Computed values

Within optB88-vdW, iodine incorporated on the tellurium sublattice (I_Te) in Sb2Se2Te (R3m, no. 160) (site fraction 1/7) (remark: doubtful: it includes the strain energy of another functional's geometry) is found to have a substitution energy E_sub of -0.14 eV.
Ge substituting for Nb in Nb2O5 (P-1) (1 in 8) was studied in DFT (PBEsol) (remark: doubtful: it relaxed to a cell whose proportions differ from the given one's by over 8%), where its substitution energy E_sub equals 6.01 eV.
Silver incorporated on the gold sublattice (Ag_Au) (14-fold site) in BaAu8Zn4 (C2/m, no. 12) (site fraction 1/16) was studied in PET-MAD-S 1.6 (machine-learned potential) (remark: doubtful), where its substitution energy E_sub equals 0.12 eV.
Ir substituting for Ag in AgAlO2 (Pna21) (1 in 8) was studied in r2SCAN+SOC, where its substitution energy E_sub equals 2.88 eV.
Within HSE06 hybrid DFT, silver incorporated on the copper sublattice (Ag_Cu) in BaCuBi (P-6m2, no. 187) (site fraction 1/8) is found to have a substitution energy E_sub of -0.12 eV.
Within r2SCAN meta-GGA, strontium incorporated on the lanthanum sublattice (Sr_La) in CaLa2Pd3 (P4/mmm, no. 123) (site fraction 1/8) is found to have a substitution energy E_sub of 0.30 eV.
Within vdW-DF-cx, Sn substituting for V in V4AlSe8 (F-43m) (1 in 8) (remark: doubtful: it includes the strain energy of another functional's geometry) is found to have a substitution energy E_sub of 2.24 eV.
Niobium incorporated on the vanadium sublattice (Nb_V) (site 2 of 3) in Ba5V5O14 (P-3m1, no. 164) (site fraction 1/5) was studied in AM05 (remark: doubtful: it includes the strain energy of another functional's geometry), where its substitution energy E_sub equals 0.32 eV.
Silver incorporated on the manganese sublattice (Ag_Mn) in B2 NiMn (Pm-3m, no. 221) (site fraction 1/16) was studied in PET-OMat-S (machine-learned potential), where its substitution energy E_sub equals 0.72 eV.
Cu substituting for Ag (site 2 of 2) in 4H-Ag (P63/mmc) (1 in 36) was studied in HSE06 hybrid DFT, where its substitution energy E_sub equals 0.29 eV.
Palladium incorporated on the manganese sublattice (Pd_Mn) in L12 MnPt3 (Pm-3m, no. 221) (site fraction 1/8) was studied in r2SCAN meta-GGA (remark: doubtful), where its substitution energy E_sub equals 2.03 eV.
Within r2SCAN+D4, indium incorporated on the zinc sublattice (In_Zn) in ordered Cd0.5Zn0.5Te (R3m, no. 160) (site fraction 1/7) (remark: doubtful) is found to have a substitution energy E_sub of 0.86 eV.
Within DFT (PBEsol), zinc incorporated on the gallium sublattice (Zn_Ga) in SrMgPd2Ga (I-4m2, no. 119) (site fraction 1/5) is found to have a substitution energy E_sub of 0.44 eV.
Aluminum incorporated on the lithium sublattice (Al_Li) in MgLi3 (Pm-3m, no. 221) (site fraction 1/24) was studied in DFT-LDA (remark: doubtful), where its substitution energy E_sub equals -0.34 eV.
Within r2SCAN meta-GGA, phosphorus incorporated on the sulfur sublattice (P_S) (site 3 of 5) in Mg3Cd3S5Te (Cm, no. 8) (site fraction 1/15) is found to have a substitution energy E_sub of 2.57 eV.
Within r2SCAN-L, beryllium incorporated on the platinum sublattice (Be_Pt) in tetragonal platinum(II) sulfide (site fraction 1/16) (remark: doubtful: it includes the strain energy of another functional's geometry) is found to have a substitution energy E_sub of -0.15 eV.
Within r2SCAN+D3(BJ), Au substituting for W in 2H-WS2 (P63/mmc) (1 in 8) (remark: doubtful) is found to have a substitution energy E_sub of 6.64 eV.
Bismuth incorporated on the tin sublattice (Bi_Sn) (site 1 of 2) in ordered Sn0.2Ge0.8 (Cm, no. 8) (site fraction 1/6) was studied in HSE06 hybrid DFT, where its substitution energy E_sub equals 1.12 eV.
Tin incorporated on the aluminum sublattice (Sn_Al) in Sr3ZrAl2O9 (P-3m1, no. 164) (site fraction 1/4) was studied in r2SCAN meta-GGA, where its substitution energy E_sub equals 2.05 eV.
Manganese incorporated on the nickel sublattice (Mn_Ni) in NiAu3 (C2/m, no. 12) (site fraction 1/8) was studied in DFT (PBEsol), where its substitution energy E_sub equals -0.36 eV.
Within r2SCAN meta-GGA, boron incorporated on the nitrogen sublattice (B_N) in Zr3InN2 (P63/mmc, no. 194) (site fraction 1/12) is found to have a substitution energy E_sub of 2.08 eV.
Silicon incorporated on the indium sublattice (Si_In) in InAsS (P21/m, no. 11) (site fraction 1/8) was studied in MS-PBEl (remark: doubtful: it includes the strain energy of another functional's geometry), where its substitution energy E_sub equals 1.26 eV.
Within r2SCAN meta-GGA, Pb substituting for Al in MnAl (P4/mmm) (1 in 16) (remark: doubtful: it includes the strain energy of another functional's geometry) is found to have a substitution energy E_sub of 2.41 eV.
Within PET-MAD-S 1.6 (machine-learned potential), aluminum incorporated on the gallium sublattice (Al_Ga) in MAX-phase V2GaC (site fraction 1/8) is found to have a substitution energy E_sub of 0.03 eV.
Within DFT (PBEsol), magnesium incorporated on the gallium sublattice (Mg_Ga) (site 1 of 4) in Ga4N2PAs (Pm, no. 6) (site fraction 1/16) is found to have a substitution energy E_sub of 0.13 eV.
Aluminum incorporated on the germanium sublattice (Al_Ge) (site 2 of 3) in ordered Sn0.25Ge0.75Te (Pm, no. 6) (site fraction 1/12) was studied in r2SCAN meta-GGA (remark: doubtful: it includes the strain energy of another functional's geometry), where its substitution energy E_sub equals -0.12 eV.
Palladium incorporated on the sulfur sublattice (Pd_S) in sulfur trioxide (P21/c, no. 14) (site fraction 1/8) was studied in DFT-LDA (remark: doubtful: it includes the strain energy of another functional's geometry), where its substitution energy E_sub equals 6.80 eV.
Within MACE-MPA-0 (machine-learned potential), cadmium incorporated on the gallium sublattice (Cd_Ga) in Sc3Rh4Ga (R-3m, no. 166) (site fraction 1/4) is found to have a substitution energy E_sub of 1.14 eV.
Cesium incorporated on the rubidium sublattice (Cs_Rb) (site 2 of 2) in Rb2Po3 (Cc, no. 9) (site fraction 1/12) was studied in vdW-DF (remark: doubtful: it includes the strain energy of another functional's geometry), where its substitution energy E_sub equals -0.22 eV.
Within HSE06 hybrid DFT, indium incorporated on the tin sublattice (In_Sn) (site 6 of 6) in ordered Sn0.6Ge0.4 (Cm, no. 8) (site fraction 1/18) (remark: doubtful: it includes the strain energy of another functional's geometry) is found to have a substitution energy E_sub of -0.06 eV.
Within MACE-MPA-0 (machine-learned potential), zinc incorporated on the gallium sublattice (Zn_Ga) (site 1 of 3) in Ca2Pt3InGa4 (C222, no. 21) (site fraction 1/12) is found to have a substitution energy E_sub of 0.34 eV.
Tantalum incorporated on the vanadium sublattice (Ta_V) in NaVO2F2 (P21, no. 4) (site fraction 1/4) was studied in MS-B86bl (remark: doubtful: it includes the strain energy of another functional's geometry), where its substitution energy E_sub equals -1.78 eV.